Formula, Space group, Case, Method, Remark, Result
α-hafnium metal, -, -, r²SCAN, -, average DOS within approximately ±0.2 eV of the Fermi level 0.669 states/eV per atom
Ga₄Al₃Sb₃As₄, Imm2, -, SevenNet-0 (machine-learned potential), -, cell volume per atom 26.2 Å³/atom
NaTlIn₂Cl₄, P2/m, -, HSE06, -, theoretical energy band gap 2.01 eV
Rb₃RhH₆, Fm3̄m, 3 GPa, HSE06+BSE, -, median optical transition energy E_med 7.165 eV
C11H15CuCl2N2O2, P1, at 4 GPa, HSE06+D3(BJ), doubtful, direction-averaged hole mass mh (harmonic mean) 3.349 m_0
Pb2Sn3HgTe6, C2/m, "-2.4% uniaxial strain along [010], other dimensions held", PBEsol, -, theoretical energy band gap 0.00 eV
Ga₂B₃N₅, Cm, (010) plane strained biaxially by -1.5%, PBEsol, -, electron band mass 0.43 m_0
C18H14O2Se2, P-1, +0.75% biaxial strain in the (010) plane, r²SCAN+D3(BJ), -, theoretical minimum direct energy gap 1.118 eV